DFT results

[optB88-vdW on rev-vdW-DF2 geometries] clean NiAl(110) surface, ordered monolayer of the alkyne C14H26 (R-C≡CH → RCC* + ½ H2, R = dodecyl) (remark: this kind of calculation missed its lab check): packing density with the lowest energy per molecule (out of 3.46 and 4.33) = 4.33 molecules/nm²
[r²SCAN on HSE06 geometries] monoclinic ZrO₂ [P2₁/c, monoclinic], nickel atom occupying a zirconium lattice site, charge +2, spin 1, about C1 symmetry, nucleus: Ni with 6 O at 1.84 to 2.00 Å, part of the defect, 1.92 Å from the atom with the most spin (remark: transition-metal guests' couplings missed their lab check; a lower, rearranged state exists; much of the isotropic part may be the PAW potential's error; the orbital term is left out, and may be large): isotropic ⁶¹Ni hyperfine coupling a = 9.35 MHz
[ωB97M-V/SMD//B3LYP-D4] Si-N bond-breaking reaction in wet etching of silicon nitride (modeled as a Si(NHSiH₃)(NH₂)₂-NHSiH₃ cluster) by aqueous OH⁻ with N(CH₃)₄⁺, 3 further explicit waters, etchant at 1 mol/L, its parts already together, associative path (remark: this method missed its lab check): Gibbs energy of the product complex relative to the separated reactants (25 °C) = -30.7 kJ/mol
[HSE06 ΔSCF] amorphous Al₂O₃/amorphous SiO₂ heterostructure, Si atom (bonded to 3 O at 1.63 to 1.65 Å and 1 Si at 2.50 Å; 1.2 Å from the defect's centre; 3.8 Å into the amorphous SiO2 from the interface) at an O vacancy (charge 0; 2.9 Å into the amorphous SiO2 from the interface) in a stack (remark: atoms' shifts narrowly missed their lab check; one small model of the interface; the frozen core made Si's shifts 12% too large in test molecules): core-level Si 2p binding-energy shift (relative to the mean line inside the amorphous SiO2 without the defect) = -0.57 eV